DFT results

theta-Al2O3 [C2/m], Mg on Al's site next to Si on Al's site, charge -1, spin 1/2, on the Al site with 4 O at a mean 1.77 Å and the Al site with 6 O at a mean 1.93 Å, about C1 symmetry, nucleus: Al with 6 O at 1.82 to 2.05 Å, 3.31 Å from the atom with the most spin; DD-PBE0 on HSE06 geometries (remark: this charge is never the stable one); quadrupole coupling eQVzz/h of ²⁷Al: 2.54 MHz; net spin on the atom (in its Voronoi cell): 0.016 electrons
surface-bound cyclo-C(CH₃)(SiH₃)CHCHCHCH on Si-terminated, (210)-oriented HfSi (unit cell with b < c < a); rev-vdW-DF2 (remark: this method missed its lab check); adsorption energy (negative if bound): -1.98 eV; formation energy (against CH4(g), SiH4(g) and H2(g)): 4.62 eV
ordered Hf₀.₅Zr₀.₅O₂ [Pc], manganese incorporated on the hafnium sublattice, polar orthorhombic phase, Hf and Zr in alternate (001) planes, charge +1, spin 2, about C1 symmetry, nucleus: O with 2 Hf at 2.01 to 2.23 Å and 1 Zr at 2.16 Å, 4.01 Å from the atom with the most spin; DD-PBE0 on HSE06 geometries (remark: a state with opposed spins is lower; the ground state is unsure); isotropic ¹⁷O hyperfine coupling a: -2.25 MHz; axial ¹⁷O hyperfine coupling b (A∥ = a + 2b): -2.38 MHz; quadrupole coupling eQVzz/h of ¹⁷O: 1.70 MHz; net spin on the atom (in its Voronoi cell): 0.051 electrons
Fe/β-Si₃N₄(0001) (single adatom, clean surface); r2SCAN+rVV10 (remark: the surface is metastable, as it has a lower form); distance to the nearest N atom (at its lowest site): 1.98 Å; height above the clean surface's outermost atom (at its lowest site): 0.09 Å; Bader charge (at its lowest site): 0.99 e; magnitude of its Hirshfeld spin moment (at its lowest site): 3.06 μB
hexagonal La2O3 [P-3m1], C on La's site, net spin 1 μB at charge 0 and 0 μB at charge -1, in a metastable form at charge 0; HISS (remark: it has rearranged away from the named sites; one charge is never the lowest (negative U); this method missed its lab check); transition level above valence band (0/-1): 3.19 eV; transition level below conduction band (0/-1): 2.71 eV
the reaction HCOOH* → HCO* + OH* on Ru(0001) precovered with 0.6 cymene per nm², 1.59 nm² cell, cymene: p-cymene; r2SCAN+rVV10//rev-vdW-DF2 (remark: the same calculation in rev-vdW-DF2 missed its lab check on clean surfaces' barriers; any barrier to entering the layer is left out); energy of the transition state relative to the gas-phase reactant: -0.72 eV
reaction Mo(cyclo[CCHCHCHCHCH])(C6H6)* → Mo(C6H6)* + cyclo[CCHCHCHCHCH]* on Mo/Si-terminated tetragonal MoSi2(110); r2SCAN+rVV10//rev-vdW-DF2 (remark: the same calculation in rev-vdW-DF2 missed its lab check); activation barrier from the adsorbed reactant: 0.81 eV
CaO (100) surface, no adsorbates, reaction CaCl2* + NH3(g) → CaCl2(NH3)* at a top Ca atom (originally bonded to 5 O), 1.37 nm² cell; HSE06-D3(BJ)//r2SCAN+rVV10 (remark: not checked against measurements; a state may be metastable); reaction energy of the ligand's uptake: -0.12 eV
Si–O bond cleavage in SiF₃-OHf(OH)₃ (hafnium silicate cluster model) by OH⁻ in aqueous solution, 3 further explicit waters, etchant at 1 mol/L, associative path; PBE0-D3(BJ)/SMD//B3LYP-D4 (remark: this method missed its lab check; includes the metal's uptake of water; the metal may hold too few waters; forms with a further bridge, which can be much lower, were left out); Gibbs energy of the reactant complex relative to the separated reactants (25 °C): -71.1 kJ/mol; Gibbs energy of the first transition state relative to the separated reactants (Si-O forms and H transfer, 25 °C): -49.4 kJ/mol; Gibbs energy of the first intermediate relative to the separated reactants (adduct, 25 °C): -83.8 kJ/mol; Gibbs energy of the second transition state relative to the separated reactants (2 H transfers, 25 °C): -46.3 kJ/mol; Gibbs energy of the second intermediate relative to the separated reactants (adduct, 25 °C): -66.1 kJ/mol; Gibbs energy of the third transition state relative to the separated reactants (Si-O forms and H transfer, 25 °C): -43.2 kJ/mol
rhombohedral yttrium oxyfluoride, bismuth incorporated on the yttrium sublattice; r2SCAN with HSE06 band edges (remark: a further charge may be stable); lowest stable charge: 0.00 e
diamond cubic silicon, antimony–sulfur complex (Sb_Si–S_Si), charge 0, spin 1/2, about C3v symmetry, nucleus: Si with 4 Si at 2.34 to 2.36 Å, 5.83 Å from the atom with the most spin, mean of 3 alike; HSE06 hybrid DFT (remark: the cell is far too small for this state; the isotropic part lacks core polarization); isotropic ²⁹Si hyperfine coupling a: -20.0 MHz; axial ²⁹Si hyperfine coupling b (A∥ = a + 2b): -0.36 MHz
HfO2 [Pca21], Sc on Hf's site next to interstitial H, in its lowest form at each charge; r2SCAN meta-GGA (remark: not checked against measurements); lowest principal value of the elastic dipole (positive if it expands the crystal) (charge -2, Fermi level at the valence band top): -0.7 eV; middle principal value of the elastic dipole (positive if it expands the crystal) (charge -2, Fermi level at the valence band top): 8.1 eV; highest principal value of the elastic dipole (positive if it expands the crystal) (charge -2, Fermi level at the valence band top): 13.0 eV
diamond (carbon), substitutional scandium dopant, net spin 1 μB at charge 0 and 0 μB at charge -1; r2SCAN meta-GGA (remark: such energies were too low in their lab check); vertical emission energy if radiative (electron capture at charge 0): 2.37 eV; vertical photoionization energy (electron release from charge -1): 3.19 eV; vertical emission energy if radiative (hole capture at charge -1): 1.16 eV; vertical photoionization energy (hole release from charge 0): 1.99 eV
amorphous In-Ga-Zn oxide (In:Ga:Zn = 3:2:1), O atom (bonded to 1 In, 1 Ga and 1 Zn; 3.47 Å from the defect) at interstitial H (charge +1; as a hydroxyl; nearest metals Ga at 2.4 Å, In at 2.6 Å, Ga at 2.7 Å, Ga at 2.7 Å and In at 3.2 Å); r2SCAN meta-GGA (remark: not checked against measurements; a learned potential made the glass; without the cell's charged background, about 0.2 eV higher per unit of positive charge; with the core hole its sign may differ); initial-state O 1s binding-energy shift (relative to its element's mean in the defect-free film): 0.18 eV; initial-state O 1s binding-energy shift (relative to the same atom without the defect): 0.08 eV
clean Mo(110), band of the umbrella of CH3 bonded to Mo and Si (mixed with the antisymmetric deformation of CH3 bonded to Mo and Si; 3 modes per cell) at the reacting site after the step SiHMe3 → SiMe3* + H*, 1.1 nm² cell; DFT (PBEsol) (remark: not checked against measurements; the product may have lower forms); infrared intensity (per cell, field normal to the surface): 4.5 km/mol
Pt(cyclo-CH₂CH₂CHCHCH₂CHCHCH)(CH₃)₂(ads) on Pt(111); RPBE//rev-vdW-DF2 (remark: the same calculation in rev-vdW-DF2 missed its lab check; an adsorbate's ring lies on the surface, and has nearly left its metal); formation energy (against Pt(s), CH4(g) and H2(g)): 11.64 eV
elementary step SiH₂I₂* → SiHI₂* + H* on the Si termination of NbSi₂(101̄2) at 16.3 nm⁻² F precoverage, 1.53 nm² cell; harmonic transition-state theory on RPBE//rev-vdW-DF2 (remark: the layer has a lower arrangement that the search missed; the surface itself rearranges; the layer rearranges into a higher form than its reference, and a lower one may exist; may include a further rebuilding of the surface; only an estimate, as no saddle converged); log10 of the reaction probability per collision from the gas (300 °C, if the layer doesn't block it): -28.8
zinc-blende ZnSe [F-43m], N on Se's site next to a vacancy of Se, charge -1, atom: Se with 4 Zn at 2.44 to 2.55 Å, 3.9 Å from the defect; HSE06 ΔSCF on r2SCAN geometries (remark: such values missed their lab check, which had only other elements); core-level Se 3d binding-energy shift (relative to the perfect crystal): -0.41 eV
fluorine substituting for oxygen in amorphous InGaZnO₄, at an O site originally bonded to Ga at 1.89 Å, Zn at 1.95 Å, In at 2.12 Å; HISS (remark: a learned potential made the glass; not checked against measurements; one site in one model); Fermi level, counted upwards from the conduction band minimum, at which the ion takes two electrons and parts into a neutral O vacancy and a distant ion (charge +1): 0.54 eV
clean Cu(111), one impact of a neutral 50 eV Ar atom, incident at 75° from the normal, on a line that passes 1.68 Å from Cu at the top and 0.98 Å from Cu at the top, slab at 0 K, depths below the host's highest atom, negative above it; r2SCAN molecular dynamics (remark: one trajectory, not a mean); depth of the projectile (at 0.8 fs): -3.97 Å; depth of the projectile (at 5 fs): -3.80 Å; depth of the projectile (at 9.2 fs): -3.64 Å; depth of the projectile (at 13.4 fs): -3.47 Å; depth of the projectile (at 17.6 fs): -3.30 Å; depth of the projectile (at 21.8 fs): -3.13 Å
α-cristobalite SiO₂(101) with 4.9 Q³ silanols/nm², O atom (in CH3AlClO3; bonded to 2 O) of the adsorbed product of the step O-AlMeCl* + O3 → O-AlCl(CH2-OOOH)* (earlier: AlMe2Cl monomer binds at O-H and loses Me as CH4), coverage 0.61 per nm²; PBEsol ΔSCF on r2SCAN+rVV10 geometries (remark: not checked against measurements; the product may have lower forms; less sure, as electrons probably drifted into a level that the hole pulls down); core-level O 1s binding-energy shift (relative to O bonded to 2 O in gaseous O3): -6.26 eV
Si₀.₅Ge₀.₅(100) dimer row with OH on Si and H on Ge in every dimer, alternating side to side, band of the antisymmetric Hf-Cl stretch of Cl bonded to Hf (mixed with the motion of the slab's own bonds; 2 modes per cell) at the reacting site after the step O-H* + HfCl4 → O-HfCl3* + HCl, 1.2 nm² cell; r2SCAN+rVV10 (remark: one random arrangement of the alloy; the product may have lower forms; less sure, as it couples to atoms that were held); harmonic wavenumber of the band's lowest mode: 377 cm-1; harmonic wavenumber of the band's highest mode: 397 cm-1; harmonic wavenumber (as seen by a field normal to the surface): 396 cm-1; harmonic wavenumber (as seen by a field parallel to the surface): 386 cm-1
wurtzite AlN [P63mc], Y on Al's site, net spin 1 μB at charge +1 and 0 μB at charge 0; HISS (remark: such values missed their lab check); emission width at 0 K (electron capture at charge +1): 0.55 eV
amorphous InZnO_x (In/Zn = 2/1), H atom (neighbours Zn at 1.64 Å (which has 3 O), Zn at 1.75 Å (3 O); nearest O at 2.64 and 2.84 Å) at two interstitial H from a split H2 (charge 0; as one H on metal and a hydroxyl; the metals nearest to either H are Zn at 1.6 Å, Zn at 1.7 Å, In at 2.6 Å, Zn at 2.6 Å and In at 2.6 Å); r2SCAN meta-GGA (remark: such values missed their lab check, which had only other elements; a learned potential made the glass); quadrupole coupling C_Q of ²H: 0.058 MHz; field-gradient asymmetry η: 0.40
arsenic selenide [C2/m], platinum in an interstitial position; DD-RSH-CAM (remark: a lower state may be missing; spin-orbit coupling matters here, and is left out; less sure for a partly filled d or f shell; this method missed its lab check); transition level above valence band (+2/0): 0.39 eV; transition level below conduction band (+2/0): 0.55 eV; transition level above valence band (0/-2): 0.58 eV; transition level below conduction band (0/-2): 0.36 eV
reaction Hf(CH3O)(MeCp)* → Hf(MeCp)* + CH3O* on Hf/N-terminated HfN(100); harmonic transition-state theory on optB88-vdW//rev-vdW-DF2 (remark: the same calculation in rev-vdW-DF2 missed its lab check on barriers); log10 of the forward rate constant in s⁻¹ (200 °C): -4.8; log10 of the forward rate constant in s⁻¹ (300 °C): -1.7; log10 of the forward rate constant in s⁻¹ (400 °C): 0.4; log10 of the backward rate constant in s⁻¹ (300 °C, per site at unit coverages): 6.1
amorphous Ga-Zn oxide (Ga:Zn = 1:1), O atom (neighbours Ga at 1.87 Å (which has 4 O), Ga at 1.93 Å (3 O), Zn at 2.10 Å (4 O); 2.94 Å from the defect) at an O vacancy (charge 0; the missing O was bonded to 2 Ga and 1 Zn; nearest metals Ga at 1.2 Å, Ga at 1.6 Å, Zn at 2.1 Å, Zn at 2.8 Å and Ga at 3.2 Å), 1 eV broadening, energy scale calibrated to ZnO's measured peak; LAK with a full core hole on r2SCAN geometries (remark: not checked against measurements; a learned potential made the glass); peak cross-section of the O K-edge absorption (1st of 2 peaks): 1.42 Mb; peak cross-section of the O K-edge absorption (2nd of 2 peaks): 0.75 Mb
m-zirconium dioxide, niobium–lanthanum complex (Nb_Zr–La_Zr), in its lowest form at each charge; HSE06 hybrid DFT (remark: not checked against measurements); lowest principal value of the elastic dipole (positive if it expands the crystal) (charge 0): 8.8 eV; middle principal value of the elastic dipole (positive if it expands the crystal) (charge 0): 13.3 eV; highest principal value of the elastic dipole (positive if it expands the crystal) (charge 0): 18.0 eV
clean (111) facet of Cu₂O, ordered monolayer of the carboxylic acid C5H10O2 (R-COOH → RCOO* + H*, R = butyl, H* on a surface anion), 4.84 molecules per nm², 3 per cell; BEEF-vdW on rev-vdW-DF2 geometries (remark: this kind of calculation missed its lab check; such changes were mostly too negative; a non-stoichiometric surface may be more stable; not every molecule is bonded to the surface; protons moved, so the layer isn't quite the equation's product; includes a rearrangement of the surface); change in work function on coating (the step in the vacuum level, with no band bending): -1.43 eV
zirconium nitride [Fm3̄m], vacancy-assisted osmium migration, on Zr's site, paired with a vacancy of Zr; RPBE on r2SCAN geometries (remark: not checked against measurements; a structure wasn't relaxed in its final electronic state; activation energies built on it missed their lab check); migration barrier (in all three dimensions): 2.56 eV; top of the highest hop in which the guest moves (above the lowest guest-vacancy pair): 2.57 eV
4H-silicon carbide [P6₃mc], magnesium–gallium complex (Mg_Si–Ga_Si), 4H polytype, charge 0, spin 3/2, on the hexagonal site of Si and the quasi-cubic site of Si, about Cs symmetry, nucleus: Mg with 4 C at 2.08 to 2.17 Å, part of the defect, 2.08 Å from the atom with the most spin; r2SCAN on HSE06 geometries; quadrupole coupling eQVzz/h of ²⁵Mg: -2.39 MHz; net spin on the atom (in its Voronoi cell): 0.136 electrons
elementary step *SiBrCl₂ → *SiBrCl + *Cl over Sc/Si-terminated ScSi(010) (lattice parameters ordered c < a < b); r2SCAN+rVV10//rev-vdW-DF2 (remark: the same calculation in rev-vdW-DF2 missed its lab check; the barrier may be too low, as DFT didn't follow the whole path); activation barrier from the adsorbed reactant: 0.09 eV